When gaseous Ru(CO)(PH3) (name: carbonyl(phosphine)ruthenium) is calculated with ωB97M-V//ωB97X-D3(BJ) (remark: a ground state's spin is unsure), the cation energy change on optimisation from the neutral molecule's geometry is -0.52 eV and the change in anion energy upon geometry optimization from the neutral structure is -0.07 eV. When one H2 molecule in amorphous Al2O3 (at one cell's bottleneck, in a ring of 6 Al and 6 O atoms, centred 1.62 Å from the nearest atom of the undisturbed glass, closest contact H to Al 1.91 Å, at the transition state) is calculated with r2SCAN+rVV10 (remark: a learned potential made the glass), the rigid-host harmonic ω_max of the guest is 4380 cm^-1, the harmonic vibrational frequency of the guest's 2nd highest mode with the glass atoms frozen is 1350 cm^-1, the harmonic vibrational frequency of the guest's 3rd highest mode with the glass atoms frozen is 920 cm^-1, the guest harm. vib. freq. (4th highest, glass fixed) is 830 cm^-1 and the guest harm. vib. freq. (5th highest, glass fixed) is 670 cm^-1. When O-vacancy defect in an a-In-Zn-O film composition of In:Zn = 5:1 (atomic) (174-atom cell, configuration 6) is calculated with r2SCAN (remark: a learned potential made the glass; not checked against measurements), the mean energy over all O sites relative to the most stable form found, charge +2, each only locally relaxed is 1.27 eV and the standard deviation of the energy among all O sites at charge state +2 after local relaxation only is 0.55 eV. We ran r2SCAN+rVV10 on a full inhibitor layer of hexamethyldisilazane (bound by SiMe3(NHSiMe3) → SiC3H10N* + SiC3H9*) on clean Mo(110) surface (1.3 molecules per nm² in a 1.54 nm² surface cell) and found that its widest pinhole diameter upon removal of the most weakly adsorbed molecule is 6.6 Å, its A_vdW/A_surface, with A_vdW the area covered by the molecules' van der Waals spheres is 0.83, its largest pinhole diameter is 1.4 Å and its mean top-atom height of the adsorbed molecules above the surface is 5.6 Å. We ran r2SCAN on P replacing Si at the coherent interface between C54-TiSi2(001) and O-terminated α-quartz SiO2(0001) (1 solute per 0.59 nm², 1:1 surface-cell coincidence, twist 0.1°, SiO2 strain -2.9% and -3.4%, axes set so that a < b < c) (remark: not checked against measurements; an idealized interface, with no sites tried inside the SiO2) and found that its solute segregation energy to the energetically preferred site from a substitutional site in bulk TiSi2 (negative if bound) is -0.34 eV. We ran HSE06 on Ge-doped polar orthorhombic (Pca2_1) ZrO2 with Ge on 6.25% of the cation sites and uncompensated vacancies on 1.56% of the O sites (zero pressure, one Zr30Ge2O63 SQS) (remark: not checked against measurements) and found that its cell parameter a is 5.288 Å, its lattice constant b is 5.045 Å and its lattice parameter c is 5.088 Å. We ran ωB97M-V/SMD//B3LYP-D4 on the aqueous oxidation of the Si-H bond of Si(OSiH3)(SiH3)2-H (a cluster model of silicon's native oxide) by HO2⁻ (3 further explicit waters, etchant at 1 mol/L, multistep oxidation) (remark: this method missed its lab check; no saddle was found, so a constrained structure stands in for it) and found that its relative Gibbs energy of TS1 (Si-O formation, 25 °C, separated reactants taken as zero) is 21.4 kJ/mol. When an O atom (neighbours Ga at 1.86 Å (which has 4 O), Zn at 1.93 Å (4 O), In at 2.28 Å (5 O), In at 2.63 Å (4 O); 2.73 Å from the defect) at an O vacancy (charge 0; the missing O was bonded to 2 In and 2 Zn; nearest metals In at 1.8 Å, In at 2.2 Å, Zn at 2.4 Å, Zn at 3.0 Å and Zn at 3.4 Å) in amorphous In-Ga-Zn oxide (In:Ga:Zn = 1:1:4) is calculated with r2SCAN ΔSCF (remark: not checked against measurements; a learned potential made the glass; it may ionize in a larger cell), the O 1s BE shift vs. mean O BE of the defect-free film is 0.31 eV.